[r2SCAN] Co3Ga2Al intermetallic (P4/mmm), (110) slab, top layer Co3Ga2Al, then Co3Ga2Al: workfunction = 4.89 eV
[DD-RSH-CAM] In7GaP8 (F-43m), P on Ga's site (remark: further charges may be stable): E(+2/+1) - E_VBM = 0.79 eV, E_CBM - E(+2/+1) = 0.67 eV, E(+1/0) - E_VBM = 1.01 eV, donor ionization energy (+1/0) = 0.45 eV
[HSE06] NiGa2O4 (Imma), (001) surface, ending in half a plane of Ga2O4 over Ga, from the bulk band edges: E_vac − E_CBM = 5.94 eV
[r2SCAN] erbium zirconium antimonide (ErZrSb) (I4/mmm), (110) slab, top layer Zr, then ErSb and, on the other side, top layer ErSb, then Zr: surface energy γ̄ (mean of top and bottom surfaces) = 1.24 J/m^2, azimuthally averaged mean surface stress (tensile > 0) = 1.1 N/m
[r2SCAN+rVV10] Bi3.571Sb0.429GeTe7 (P-3m1), random solid solution: average bismuth–tellurium nearest-neighbour (NN) separation = 3.15 Å, average antimony–tellurium nearest-neighbour (NN) separation = 3.11 Å
[r2SCAN] Pd3Te2 (Cmcm), (130) surface, ending in Pd over Te: directionally averaged tensile surface stress = 0.9 N/m
[r2SCAN with HSE06 band edges] orthorhombic Y2W3O12 (Pbcn), Mg on Y's site (remark: further charges may be stable): zero-phonon line energy E_ZPL for capture of an electron by the defect with charge 0 = 4.50 eV, relaxation energy for electron capture in charge state 0 = 1.08 eV, average phonon energy for electron capture in charge state 0 = 76 meV, classical electron capture barrier for charge state 0 = 2.71 eV, photoluminescence peak energy for radiative recombination of a conduction-band electron with the defect in charge state 0 = 3.42 eV, 300 K emission peak width (FWHM) for capture of a CBM electron by the 0 charge state = 0.71 eV
[HSE06] zircon-type lanthanum vanadate, La self-interstitial (La_i): E(+3/+2) - E_VBM = 2.72 eV, E_CBM - E(+3/+2) = 1.87 eV
[r2SCAN+rVV10] ruthenium monosulfide (P4/nmm): calculated VBM–CBM gap = 0.00 eV
[r2SCAN with HSE06 band edges] BaSn(PO4)2 (C2/m), substitutional K impurity at the Ba site (K_Ba) (remark: further charges may be stable): 300 K emission peak width (FWHM) for capture of a CBM electron by the 0 charge state = 0.84 eV
[r2SCAN] WAl12 intermetallic (Im-3), (110) slab, top layer half a layer of Al, then 2 Al and 2 Al: directionally averaged tensile surface stress = -0.4 N/m
[r2SCAN] SrMg2Ga2N4 (Cm), (010) surface, ending in SrMg2Ga2N4 over SrMg2Ga2N4: out-of-plane displacement of outer strontium atoms (positive away from the slab centre) = -0.22 Å, out-of-plane displacement of outer magnesium atoms (positive away from the slab centre) = 0.07 Å